DFT results

r2SCAN+D3(BJ) gives HfMo3S6Te2 [P3m1, no. 156] a mean density of states in a window of roughly ±0.4 eV centred on EF of 0.171 states/eV per atom. DFT (LDA) gives LaYRh2In4 [C2/m, no. 12] (pressure: 4.5 GPa) a mean density of states in a window of roughly ±0.4 eV centred on EF of 0.501 states/eV per atom. AM05 predicts that Co3PtPd [R3m, no. 160] (FM) has a mean density of states in a window of roughly ±0.4 eV centred on EF of 1.107 states/eV per atom, a spin polarization near EF of -66.42 % and a maximum local spin moment of 1.889 Bohr magnetons. r2SCAN+rVV10 predicts that Au3Ag6Sn2Bi [P3m1, no. 156] has a mean density of states in a window of roughly ±0.4 eV centred on EF of 0.292 states/eV per atom. DFT-PBEsol predicts that Mn6B2Si [Immm, no. 71] has a mean density of states in a window of roughly ±0.4 eV centred on EF of 1.112 states/eV per atom. DFT-PBEsol gives In7Pb5 [Pmm2, no. 25] (biaxially strained by +1.5% in the (001) plane) a mean density of states in a window of roughly ±0.4 eV centred on EF of 0.479 states/eV per atom and an average in-plane stress (tensile positive) of 0.569 GPa. optB88-vdW predicts that K2ZrTaN6 [I4/mmm, no. 139] has a mean density of states in a window of roughly ±0.4 eV centred on EF of 1.017 states/eV per atom. DFT-r2SCAN predicts that UPt2In [I4/mmm, no. 139] (biaxially strained by +2% in the (001) plane) has a mean density of states in a window of roughly ±0.4 eV centred on EF of 0.921 states/eV per atom, a maximum local spin moment of 2.219 Bohr magnetons, an elastic strain energy of 7.635 meV/atom and an average in-plane stress (tensile positive) of 3.064 GPa. DFT-PBEsol gives V5Ni [P63/mmc] a mean density of states in a window of roughly ±0.4 eV centred on EF of 1.188 states/eV per atom. DFT-r2SCAN gives FeCo3Ni [Pmm2, no. 25] (remark: not the ground state) a mean density of states in a window of roughly ±0.4 eV centred on EF of 1.043 states/eV per atom, a spin polarization near EF of 2.67 % and a maximum local spin moment of 2.771 Bohr magnetons. DFT-r2SCAN gives Y3Ir3Sn [Cmcm] a mean density of states in a window of roughly ±0.4 eV centred on EF of 0.638 states/eV per atom. DFT-r2SCAN gives Pd6MnNiS8 [P2/m, no. 10] (+0.5% uniaxial strain parallel to [100]) a mean density of states in a window of roughly ±0.4 eV centred on EF of 0.256 states/eV per atom, a spin polarization near EF of 3.10 %, a maximum local spin moment of 3.984 Bohr magnetons, an elastic strain energy of 0.124 meV/atom and a uniaxial stress (tension positive) of 0.478 GPa. r2SCAN+rVV10 predicts that TaV2Ni6Hg3 [Cmmm, no. 65] has a mean density of states in a window of roughly ±0.4 eV centred on EF of 0.794 states/eV per atom. DFT-r2SCAN gives CaRhAs [P213] (at 4 GPa) a mean density of states in a window of roughly ±0.4 eV centred on EF of 0.305 states/eV per atom. HSE03 predicts that MnRh5Ga6 [Immm] (on the lattice of MnCo5Ga6) has a mean density of states in a window of roughly ±0.4 eV centred on EF of 0.171 states/eV per atom. rev-vdW-DF2 gives SnIn4Te7 [P-3m1, no. 164] (lattice parameters set to SnSb4Te7 values) a mean density of states in a window of roughly ±0.4 eV centred on EF of 0.403 states/eV per atom. DFT-PBEsol predicts that AgCuHgGeTe4 [P1, no. 1] has a mean density of states in a window of roughly ±0.4 eV centred on EF of 0.277 states/eV per atom and a total energy with respect to the I-4-ordered phase of 28.25 meV/atom. r2SCAN+D3(BJ) gives CdGeTeO6 [P-31m, no. 162] (biaxially strained by -1% in the (0001) plane) a mean density of states in a window of roughly ±0.4 eV centred on EF of 0.542 states/eV per atom, an elastic strain energy of 3.045 meV/atom and an average in-plane stress (tensile positive) of -3.709 GPa. DFT-PBEsol gives Nb2VN3 [Cm, no. 8] (under uniaxial strain of +2.4% in the [100] direction, other dimensions fixed) a mean density of states in a window of roughly ±0.4 eV centred on EF of 0.298 states/eV per atom, an elastic strain energy of 10.61 meV/atom and a uniaxial stress (tension positive) of 14.38 GPa. DFT-PBEsol gives TaW3Mo4Ru4Pt4 [Immm, no. 71] (biaxially strained by -4.5% in the (001) plane) a mean density of states in a window of roughly ±0.4 eV centred on EF of 0.680 states/eV per atom, an elastic strain energy of 106.2 meV/atom and an average in-plane stress (tensile positive) of -26.97 GPa. BEEF-vdW gives Nb3Co8Pt [P3m1] (at 12 GPa) (remark: doubtful: the average over energy may be far from the value at the Fermi level itself, and can even change the other way) a mean density of states in a window of roughly ±0.4 eV centred on EF of 1.239 states/eV per atom and a spin polarization near EF of -7.09 %. AM05 predicts that Zr4Pd4Cu4Ga2AlIn [I-42m, no. 121] has a mean density of states in a window of roughly ±0.4 eV centred on EF of 0.418 states/eV per atom. vdW-DF2 gives Al3B5N5P3 [P3m1, no. 156] a mean density of states in a window of roughly ±0.4 eV centred on EF of 0.291 states/eV per atom. DFT-HSE06 predicts that HfTiZr2O2 [P1, no. 1] (pressure: 3 GPa) has a mean density of states in a window of roughly ±0.4 eV centred on EF of 0.242 states/eV per atom. DFT-PBEsol predicts that skutterudite LaOs4As12 (pressure: 3 GPa) has a mean density of states in a window of roughly ±0.4 eV centred on EF of 0.545 states/eV per atom. DFT-r2SCAN predicts that PbSnCuSe3 [P21/m, no. 11] has a mean density of states in a window of roughly ±0.4 eV centred on EF of 0.374 states/eV per atom. rMS-RPBEl predicts that Ti9Al3C2N [P-3m1, no. 164] (biaxially strained by -2.4% in the (10-10) plane) has a mean density of states in a window of roughly ±0.4 eV centred on EF of 0.708 states/eV per atom. As measured, UAs2 (P4/nmm) has an ordered moment of 1.6 μB (for U, 4.2 K). PBEsol+SOC gives UAs2 (uranium diarsenide) [Pnma, no. 62] a mean density of states in a window of roughly ±0.4 eV centred on EF of 1.657 states/eV per atom, a maximum local spin moment of 1.486 Bohr magnetons and a magnitude of the largest atomic orbital magnetic moment of 1.821 Bohr magnetons. LAK predicts that NbW2AlC2 [P63/mmc, no. 194] (remark: doubtful: the average over energy may be far from the value at the Fermi level itself, and can even change the other way) has a mean density of states in a window of roughly ±0.4 eV centred on EF of 0.513 states/eV per atom. r2SCAN+D3(BJ) gives Sr9Cd4Bi9 [Pbam, no. 55] (biaxially strained by +2% in the (010) plane) a mean density of states in a window of roughly ±0.4 eV centred on EF of 0.276 states/eV per atom, an elastic strain energy of 5.400 meV/atom and an average in-plane stress (tensile positive) of 1.211 GPa. HSE12s predicts that Zr4AlIn [Pmmn, no. 59] has a mean density of states in a window of roughly ±0.4 eV centred on EF of 0.784 states/eV per atom. DFT (LDA) predicts that Mg3NbIr4 [I4/mmm, no. 139] has a mean density of states in a window of roughly ±0.4 eV centred on EF of 0.269 states/eV per atom.